First-principles data

A full inhibitor layer of trichloro(propyl)silane (bound by Si(nPr)Cl3 → SiC3H7* + 3 Cl*) on bare Mo(110) (1.54 nm² cell, 2.0 molecules per nm²) was studied in RPBE//r2SCAN+rVV10 (remark: r2SCAN+rVV10 missed its lab check on layers' densities and losses; the first product reacted further), where its mean reaction energy per molecule equals -2.96 eV and its reaction energy of putting back the most weakly held molecule equals -1.94 eV.
The reaction C3H9OSi* + H2 → C3H10OSi + H* at a full inhibitor layer of (dimethylamino)trimethylsilane (bound by SiMe3(NMe2) + H* → SiC3H9* + C2H7N; 2.7 per nm²) on model native oxide of Mo: a-MoO₃, 4.1 OH nm⁻² (slab cell with a surface area of 1.46 nm²) was studied in optB88-vdW//r2SCAN+rVV10 (remark: r2SCAN+rVV10 missed its lab check on layers' densities and losses; a higher saddle may lie on the way; one patch of a glass that a learned potential made), where its activation barrier (from the adsorbed state) equals 1.31 eV and its transition-state energy (relative to the separated reactants) equals 1.28 eV.